r²SCAN run on YbSb2S4 in Pnma, (101)-oriented surface, S-terminated, with Sb beneath finished: surface energy = 0.16 J/m2
r²SCAN with HSE06 band edges run on double perovskite WCaSr2O6 in P2_1/c, Nb dopant on a W site finished: zero phonon line (electron capture at charge 0) = 3.23 eV, relaxation energy (electron capture at charge 0) = 1.30 eV, mean phonon energy (electron capture at charge 0) = 50 meV, lower bound on the Huang Rhys factor (electron capture at charge 0) = 26.0, classical barrier to nonradiative capture (electron capture at charge 0) = 0.71 eV, emission peak if radiative (electron capture at charge 0) = 1.93 eV